Computed values

Formula & Space group & Functional & Calculated smallest direct gap [eV] \\
\hline
magnesium silver aluminum telluride (MgAgAlTe3) & Cm & GW (G₀W₀@r2SCAN) & 1.965 \\